Computed values

β-Si3N4(10-10) with NH2 and NH coverages of 4.5 and 4.5 nm⁻², band of the antisymmetric Si-N stretch of NH bonded to two Si (one mode per cell) at the reacting site after the step N-H* + SiMe3(NMe2) → N-SiMe3* + HNMe2, computational cell 1.3 nm² in area / r2SCAN+rVV10 (remark: not checked against measurements; the product may have lower forms) / infrared intensity I⊥ (per cell, field perpendicular to the surface plane) 150 km/mol
α-cristobalite SiO2(101) with a single-silanol density of 4.9 nm⁻², band of the bend of OH bonded to Hf and Si (mixed with the Si-O stretch of OH bonded to Si; bend of OH bonded to Si; 2 modes per cell) at the reacting site before the step Hf-O-H* + Hf(NMe2)4 → Hf-O-Hf(NMe2)3* + HNMe2 (earlier: HfCl4 binds at O-H and loses Cl as HCl, then H2O replaces the grafted group's Cl with OH, releasing HCl (three times)), computational cell 1.6 nm² in area / rev-vdW-DF2 (remark: not checked against measurements) / infrared intensity I⊥ (per cell, field perpendicular to the surface plane) 15 km/mol
clean Si(001)-(2×1) surface, band of the Ge-H stretch of GeH bonded to three Si (one mode per cell) at the reacting site after the step H2O(g) → OH* + H* (at the two atoms of one dimer (bare Si and bare Ge)), computational cell 2.4 nm² in area / r2SCAN+rVV10 (remark: not checked against measurements; the product may have lower forms) / infrared intensity I⊥ (per cell, field perpendicular to the surface plane) 24 km/mol
bare (111)-oriented Rh, band of the symmetric Rh-Si stretch of SiH bonded to Cl and two Rh (mixed with the Si-Cl stretch of Cl bonded to Rh and Si; one mode per cell) at the reacting site before the step SiH2Cl* → SiH2* + Cl* (earlier: SiH2Cl2 dissociates at its bond to Cl), computational cell 1.0 nm² in area / r2SCAN+rVV10 (remark: not checked against measurements) / infrared intensity I⊥ (per cell, field perpendicular to the surface plane) 9.8 km/mol
hydroxylated α-Al2O3(0001), with 15.3 bridging OH per nm², band of the symmetric Al-O stretch of OH bonded to two Al and Hf (mixed with the symmetric Hf-O stretch of OH bonded to Hf; one mode per cell) at the reacting site before the step O-H* + O-Hf(OH)3* → (O)2Hf(OH)2* + H2O (earlier: HfCl4 binds at O-H and loses Cl as HCl, then H2O replaces the grafted group's Cl with OH, releasing HCl (three times)), 1.4 nm² cell / r2SCAN+rVV10 (remark: not checked against measurements; less sure, as it couples to atoms that were held) / infrared intensity I⊥ (per cell, field perpendicular to the surface plane) 0.0 km/mol
bare (0001)-oriented Ru, band of the C-H stretch of CH bonded to two C and Ru (7 modes per cell) at the reacting site after the step RuCp2 → C10H9Ru* + H* (RuCp2 dissociates at a C-H bond of a ring), computational cell 1.0 nm² in area / GGA-PBEsol (remark: not checked against measurements; the product may have lower forms) / infrared intensity I⊥ (per cell, field perpendicular to the surface plane) 2.4 km/mol
a-InGaZnO4 (6.9 OH/nm²), band of the symmetric C-H stretch of CH2 bonded to C and N (2 modes per cell) at the reacting site before the step O-SiH2(NEt2)* + H2O → O-SiH2(OH)* + HNEt2 (earlier: SiH2(NEt2)2 binds at O-H and loses NEt2 as HNEt2), computational cell 1.2 nm² in area / rev-vdW-DF2 (remark: not checked against measurements; one small patch, and a learned potential made the glass) / infrared intensity I⊥ (per cell, field perpendicular to the surface plane) 27 km/mol
bare (110)-oriented Mo, band of the symmetric Mo-N stretch of NH bonded to C and two Mo (mixed with the skeletal bend at C bonded to two C, Mo and N; one mode per cell) at the reacting site after the step aniline → NHPh* + H* (aniline dissociates at a bond to H), computational cell 1.1 nm² in area / GGA-PBEsol (remark: not checked against measurements; the product may have lower forms) / infrared intensity I⊥ (per cell, field perpendicular to the surface plane) 0.2 km/mol
O/Ir(111) at θ = 1/4 ML, fcc hollow sites, (2×2), band of the bend of OH bonded to two Ir (mixed with the bend of CH bonded to two C and Ru; the lower in wavenumber of 2 such; one mode per cell) at the reacting site after the step RuCp2 → C10H9Ru* + H* (RuCp2 dissociates at a C-H bond of a ring), computational cell 1.0 nm² in area / rev-vdW-DF2 (remark: not checked against measurements; the product may have lower forms) / infrared intensity I⊥ (per cell, field perpendicular to the surface plane) 2.0 km/mol
a-HfO2 (6.7 OH/nm²), band of the antisymmetric Hf-O stretch of O bonded to two Hf (mixed with the bend of OH bonded to two Hf; one mode per cell) at the reacting site after the step O-H* + HfCl4 → O-HfCl3* + HCl, computational cell 1.2 nm² in area / rev-vdW-DF2 (remark: not checked against measurements; one small patch, and a learned potential made the glass; the product may have lower forms) / infrared intensity I⊥ (per cell, field perpendicular to the surface plane) 57 km/mol
AlN(10-10) with NH2 and H coadsorbed one per site on all first-layer Al and N atoms respectively, band of the N-H stretch of weakly hydrogen-bonded NH bonded to Al and Hf (one mode per cell) at the reacting site after the step N-H* + Hf(NMe2)4 → N-Hf(NMe2)3* + HNMe2, computational cell 0.9 nm² in area / rev-vdW-DF2 (remark: not checked against measurements; the product may have lower forms) / infrared intensity I⊥ (per cell, field perpendicular to the surface plane) 0.9 km/mol
Ge(111) with a full monolayer of H in on-top sites, band of the Ge-H stretch of GeH bonded to three Ge (4 modes per cell) at the reacting site after the step Ge-H* + MoO2Cl2 → Ge-MoO2Cl* + HCl, computational cell 1.2 nm² in area / r2SCAN+rVV10 (remark: not checked against measurements; the product may have lower forms) / infrared intensity I⊥ (per cell, field perpendicular to the surface plane) 41 km/mol